Q: What does transition-state theory on optB88-vdW//r²SCAN+rVV10 give for SiH3(NSi2H6) adsorbed on a full inhibitor layer of butanethiol (bound by BuSH → C4H9S* + ½ H2; 6.1 per nm²), less one molecule per cell, on bare Cu(111) (1.48 nm² cell) (remark: not checked against measurements; with estimated vibrations)?
A: The Arrhenius desorption activation energy of the intact molecule at 250 °C is 0.53 eV, the log10[k_des,mol (s⁻¹)] at 150 °C is 9.7, the log10[k_des,mol (s⁻¹)] at 250 °C is 11.0 and the log10[k_des,mol (s⁻¹)] at 350 °C is 11.8.

Task: estimate the ωB97M-V//r²SCAN+rVV10 result for the reaction O-H* + HfCl4 → O-HfCl3* + HCl at a full inhibitor layer of butanethiol (bound by BuSH + NH2* → C4H9S* + NH3; 3.8 per nm²), less one molecule per cell, on aminated monoclinic HfO2(001) surface with 3.8 NH2 and 3.8 OH groups per nm² (all in bridging sites) (1.06 nm² cell) (remark: not checked against measurements; the slab has a lower form).
Answer: overall energy change of reaction from isolated reactants to isolated products -0.32 eV

Task: estimate the transition-state theory on HSE06-D3(BJ)//r²SCAN+rVV10 result for the reaction [C7H5O2]* + Ru(tmm)(CO)3 → [C7H5O2]Ru(tmm)(CO)2* + CO (Ru(tmm)(CO)3 = tricarbonyl(trimethylenemethane)ruthenium) at a full inhibitor layer of benzoic acid (bound by PhCOOH + OH* → C7H5O2* + H2O; 3.4 per nm²), less one molecule per cell, on amorphous SiO2 with 4.1 OH per 100 Å² of surface (1.45 nm² cell, gas at 10 Pa) (remark: not checked against measurements; an unconfirmed saddle; one patch of a glass that a learned potential made; the slab has a lower form; with estimated vibrations).
Answer: Arrhenius activation energy Ea with the adsorbed state as initial state, T = 250 °C 1.83 eV, log10 of the surface reaction rate constant relative to the adsorbed state, k in s⁻¹, T = 250 °C -3.5, log10(k_−1/s⁻¹) for the reverse step at 250 °C 7.9 and decadic logarithm of the reaction probability per incident molecule at 250 °C -13.8

Task: estimate the r²SCAN+rVV10 result for MoF6 adsorbed on a full inhibitor layer of butanal (bound by butanal → C4H7O* + ½ H2; 5.9 per nm²), less one molecule per cell, on clean Mo(110) surface (1.54 nm² cell) (remark: it binds more strongly between the inhibitors; the adsorbed precursor is ionized, so this holds only at about one per cell).
Answer: closest approach of the molecule's F to any inhibitor H atom 2.26 Å, z(Mo, precursor) − z(top heavy atom, undisturbed layer) 1.1 Å and net charge of the adsorbed molecule by Bader charge analysis -0.82 e

Q: What does rev-vdW-DF2//r²SCAN+rVV10 give for bis(ethylcyclopentadienyl)ruthenium adsorbed on β-Si3N4(0001) with 6.0 Si-H/nm² and 6.0 NH/nm² (1.50 nm² cell) (remark: not checked against measurements)?
A: The ΔE_ads for the molecularly adsorbed state (negative = stable) is -0.68 eV.

Q: What does rev-vdW-DF2//r²SCAN+rVV10 give for the reaction Hf(NMe2)4 → Hf(NMe2)3* + NMe2* (Hf(NMe2)4 = tetrakis(dimethylamido)hafnium) at a full inhibitor layer of (dimethylamino)dimethyl(3,3,3-trifluoropropyl)silane (bound by SiMe2(C2H4CF3)(NMe2) → SiC6H13NF3* + CH3*; 1.3 per nm²) on clean W(110) surface (1.48 nm² cell) (remark: not checked against measurements; an unconfirmed saddle; the inhibitors move aside, over an unknown barrier)?
A: The energy of the transition state with respect to the separated reactants is 0.01 eV, the ETS − EIS, with the adsorbed state as initial state (IS) is 0.97 eV and the shift of the transition-state energy by the inhibitor, inhibited less uninhibited surface, each at its best site is 3.02 eV.

Q: What does r²SCAN+rVV10 give for a full inhibitor layer of benzenethiol (bound by PhSH → C6H5S* + ½ H2) on bare Ru(0001) (1.57 nm² cell, 1.9 molecules per nm²)?
A: The maximum pinhole diameter after loss of the most weakly bound molecule is 7.2 Å, the fraction of the surface shadowed by the molecules' van der Waals spheres is 0.79, the maximum pinhole diameter is 2.1 Å and the mean h_top of the molecules, measured from the surface is 2.6 Å.

Task: estimate the transition-state theory on HSE06-D3(BJ)//r²SCAN+rVV10 result for the reaction Ru(C5H5)* + H2 → RuH(C5H5)* + H* (with that H on an atom that held the fragment) on amorphous Ta2O5 (4.7 OH/nm²) after O-H* + RuCp2 → O-Ru(C5H5)* + CpH (1.27 nm² cell, gas at 10 Pa) (remark: not checked against measurements; a bond of the adsorbed molecule is much longer than in the gas; one patch of a glass that a learned potential made; the adsorbed and transition states count from slightly different forms of the surface; the slab has a lower form).
Answer: Arrhenius activation energy Ea with the adsorbed state as initial state, T = 250 °C 1.20 eV, log10 of the surface reaction rate constant relative to the adsorbed state, k in s⁻¹, T = 250 °C 1.4 and log10 of the site-normalized forward reaction rate in s⁻¹ at 250 °C, treating the reaction as irreversible -4.8

Q: What does optB88-vdW//r²SCAN+rVV10 give for the reaction O-[C3H9Si]* + MoCl5 → O-MoCl4* + [C3H9Si]Cl at a full inhibitor layer of (dimethylamino)trimethylsilane (bound by SiMe3(NMe2) + H* → SiC3H9* + C2H7N; 3.3 per nm²) on Si0.5Ge0.5(100) with Si-OH and Ge-H on every dimer, zigzagging between the two sides of the row (1.22 nm² cell) (remark: not checked against measurements; one random arrangement of the alloy)?
A: The overall energy change of reaction from isolated reactants to isolated products is -0.68 eV.

Task: estimate the transition-state theory on rev-vdW-DF2//r²SCAN+rVV10 result for the reaction Ru(tmm)(CO)3 → Ru(tmm)(CO)2* + CO (Ru(tmm)(CO)3 = tricarbonyl(trimethylenemethane)ruthenium) at a full inhibitor layer of aniline (bound by aniline → C6H6N* + H*; 2.7 per nm²) on bare amorphous Al2O3 (1.11 nm² cell, gas at 10 Pa) (remark: not checked against measurements; an unconfirmed saddle; one patch of a glass that a learned potential made; with estimated vibrations).
Answer: log10 of the site-normalised net rate (s⁻¹) at 150 °C, parallel reactions not considered -22.3, log10 of the site-normalised net rate (s⁻¹) at 250 °C, parallel reactions not considered -17.9 and log10 of the site-normalised net rate (s⁻¹) at 350 °C, parallel reactions not considered -15.0

Task: estimate the optB88-vdW//r²SCAN+rVV10 result for H2 adsorbed on a full inhibitor layer of ethanethiol (bound by EtSH → C2H5S* + ½ H2; 5.0 per nm²) on pristine TiN(100) (1.78 nm² cell) (remark: r2SCAN+rVV10 missed its lab check on layers' densities and losses).
Answer: ΔE_ads for the molecularly adsorbed state (negative = stable) -0.03 eV

Task: estimate the transition-state theory on r²SCAN+rVV10 result for tricarbonyl(trimethylenemethane)ruthenium adsorbed on a full inhibitor layer of butylphosphonic acid (bound by BuPO3H2 → PC4H10O3* + ½ H2; 4.8 per nm²) on clean Pt(111) surface (1.67 nm² cell, gas at 10 Pa) (remark: not checked against measurements; with estimated vibrations).
Answer: base-10 logarithm of the equilibrium fractional coverage of the intact adsorbate at 250 °C, without reactions -10.9